Calculated properties

crystal & symmetry & system & theory & remark & formation energy [eV] \\
\hline
Ca3Cu2O5 & Immm & neutral Cu vacancy, 50-atom cell, from the pure elements & DFT-HSE06 & doubtful: it includes the strain energy of another functional's geometry & 0.85 \\